Simulation summary

[r²SCAN+rVV10] HfO2:Sc,Ta (6.25 and 6.25 cat%, respectively) in the monoclinic P21/c phase, σ = 0, single SQS configuration, Hf28Sc2Ta2O64: average Born effective charge of Sc = 3.97 e, average Born effective charge of Hf = 5.15 e, average Born effective charge of Ta = 6.20 e, average Born effective charge of O = -2.57 e
[r²SCAN+rVV10] tetragonal (P42/nmc) ZrO2:Sc with Sc at a cation-site fraction of 6.25% and compensating V_O at an O-site fraction of 1.56%, εxx = εyy = 0% referred to the polar phase's (111) plane, this phase's own lowest-energy orientation, one SQS realization, Zr30Sc2O63: average Born effective charge of Sc = 3.98 e, average Born effective charge of Zr = 5.41 e, average Born effective charge of O = -2.70 e
[r²SCAN+rVV10] wz-AlN with Sc on 25% of all cation sites, added plane by plane to adjacent (0001) layers, Al36Sc12N48 supercell, zero stress: average Born effective charge of Sc perpendicular to the c axis = 3.28 e, mean Born dynamical charge of Sc along [0001] or [001] (c axis) = 2.66 e, average Born effective charge of Al perpendicular to the c axis = 2.55 e, mean Born dynamical charge of Al along [0001] or [001] (c axis) = 2.84 e, average Born effective charge of N perpendicular to the c axis = -2.74 e, mean Born dynamical charge of N along [0001] or [001] (c axis) = -2.79 e
[r²SCAN+rVV10] tetragonal (P42/nmc) HfO2:Sc with Sc at a cation-site fraction of 12.5% and compensating V_O at an O-site fraction of 3.12%, εxx = εyy = +2% referred to the polar phase's (001) plane, this phase's own lowest-energy orientation, one SQS realization, Hf28Sc4O62 (remark: the tetragonal cell is distorted, and is tetragonal only on average): average Born effective charge of Sc = 3.84 e, average Born effective charge of Hf = 5.09 e, average Born effective charge of O = -2.55 e
[r²SCAN+rVV10] Hf0.5Zr0.5O2:Sc (6.25 cat%) in the monoclinic P21/c phase with compensating V_O on 1.56% of sites, εxx = εyy = +2% referred to the polar phase's (001) plane, this phase's own lowest-energy orientation, one SQS realization, Hf15Zr15Sc2O63: average Born effective charge of Sc = 3.89 e, average Born effective charge of Hf = 5.14 e, average Born effective charge of Zr = 5.23 e, average Born effective charge of O = -2.59 e
[r²SCAN+rVV10] HfO2:Sc (6.25 cat%) in the monoclinic P21/c phase with compensating V_O on 1.56% of sites, εxx = εyy = -1% referred to the polar phase's (111) plane, this phase's own lowest-energy orientation, one SQS realization, Hf30Sc2O63 (remark: the monoclinic phase is strongly distorted): average Born effective charge of Sc = 3.92 e, average Born effective charge of Hf = 5.15 e, average Born effective charge of O = -2.58 e
[r²SCAN+rVV10] wz-GaN with Sc on 25% of all cation sites, added plane by plane to adjacent (0001) layers, Ga36Sc12N48 supercell, zero stress: average Born effective charge of Sc perpendicular to the c axis = 3.20 e, mean Born dynamical charge of Sc along [0001] or [001] (c axis) = 3.05 e, average Born effective charge of Ga perpendicular to the c axis = 2.69 e, mean Born dynamical charge of Ga along [0001] or [001] (c axis) = 2.82 e, average Born effective charge of N perpendicular to the c axis = -2.82 e, mean Born dynamical charge of N along [0001] or [001] (c axis) = -2.88 e
[r²SCAN+rVV10] ZrO2:Sc,Mo (6.25 and 3.12 cat%, respectively) in the monoclinic P21/c phase, σ = 0, single SQS configuration, Zr29Sc2MoO64: average Born effective charge of Sc = 4.02 e, average Born effective charge of Zr = 5.33 e, average Born effective charge of Mo = 6.37 e, average Born effective charge of O = -2.64 e
[r²SCAN+rVV10] polar orthorhombic (Pca21) HfO2 with Sc on 3.12% of the cation sites and F on 1.56% of the anion sites, stress-free, one quasi-random Hf31ScO63F cell: average Born effective charge of Sc = 3.95 e, average Born effective charge of Hf = 5.19 e, average Born effective charge of O = -2.59 e, average Born effective charge of F = -1.54 e
[r²SCAN+rVV10] tetragonal (P42/nmc) HfO2 with Sc on 3.12% of the cation sites and Ta on 3.12% of the cation sites, stress-free, one quasi-random Hf30ScTaO64 cell (remark: the cell is held, and may deform if free): average Born effective charge of Sc = 4.02 e, average Born effective charge of Hf = 5.28 e, average Born effective charge of Ta = 6.14 e, average Born effective charge of O = -2.63 e
[r²SCAN+rVV10] tetragonal (P42/nmc) Hf0.5Zr0.5O2:Sc with Sc at a cation-site fraction of 12.5% and compensating V_O at an O-site fraction of 3.12%, εxx = εyy = -2% referred to the polar phase's (001) plane, this phase's own lowest-energy orientation, one SQS realization, Hf14Zr14Sc4O62: average Born effective charge of Sc = 3.92 e, average Born effective charge of Hf = 5.27 e, average Born effective charge of Zr = 5.37 e, average Born effective charge of O = -2.66 e
[r²SCAN+rVV10] Sc/Nb co-substituted Pca2₁ Hf0.5Zr0.5O2 (Sc on 12.5% of cation sites, Nb on 12.5% of cation sites), σ = 0, single SQS configuration, Hf12Zr12Sc4Nb4O64: average Born effective charge of Sc = 4.05 e, average Born effective charge of Hf = 5.29 e, average Born effective charge of Zr = 5.38 e, average Born effective charge of Nb = 6.24 e, average Born effective charge of O = -2.65 e
[r²SCAN+rVV10] Hf0.25Zr0.75O2:Sc (6.25 cat%) in the monoclinic P21/c phase with compensating V_O on 1.56% of sites, σ = 0, single SQS configuration, Zr23Hf7Sc2O63: average Born effective charge of Sc = 3.91 e, average Born effective charge of Zr = 5.24 e, average Born effective charge of Hf = 5.19 e, average Born effective charge of O = -2.62 e